Computed values

Formula, Symmetry, Case, Theory, Result
MgZr2Mo, P4/mmm, "neutral H interstitial defect (H_{i}), 32-atom cell", GAM, density of electronic states g(E) within roughly 0.4 eV on either side of the Fermi level 0.910 states/eV per atom
ullmannite-type IrBiTe(001) surface, -, 9.8 Å film, HSE12, calculated Eg^dir 0.834 eV